Simulation summary

At the PET-OMat-S (machine-learned potential) level, As2Ga3P (space group Cc) shows a ΔE relative to the Cm configuration of -2.826 meV/atom.

At the r2SCAN level, CoCu (space group C2/m) (chemically ordered, R-3m) (remark: doubtful: it includes the strain energy of another functional's geometry) shows a ΔE relative to the Cm configuration of -17.89 meV/atom.